{"formula": "MnNa₃H₆", "sg": "No. 148", "case": "-1.2% (11-20) biaxial strain", "xc": "HSE06", "magnetic moment per atom [Bohr magnetons per atom]": 0.20}